Computed values

Pt1 S1 Se3 V1 (P3m1)
functional: PBE
remark: doubtful: it includes the strain energy of another functional's geometry
formation energy: -0.52 eV/atom

Bi1 Nb1 Se6 Sr2 (P4/mmm)
functional: MACE-MPA-0 (machine-learned potential)
formation energy: -0.81 eV/atom

Ca5 Cd1 O6 (Cm)
functional: r2SCAN
remark: doubtful: it includes the strain energy of another functional's geometry
formation energy: -2.80 eV/atom

Hg1 Mn1 Te2 (Cm)
functional: PBEsol
formation energy: -0.03 eV/atom

Al1 Co1 Ni1 (Cm)
functional: PBE
formation energy: -0.30 eV/atom

CdSiN2 (Cm)
functional: LDA
remark: doubtful: it includes the strain energy of another functional's geometry
formation energy: -0.40 eV/atom

MoP (P-6m2)
functional: SCAN
formation energy: -0.65 eV/atom

Al1 N7 Sc4 Y2 (I4mm)
functional: PET-OMAD-S+D3(BJ) (machine-learned potential)
formation energy: -1.92 eV/atom